Simulation summary

When AlGa6Sb7 [Cm] is calculated with PBE+D3 (remark: doubtful: it includes the strain energy of another functional's geometry), the energy of formation is -0.17 eV per atom.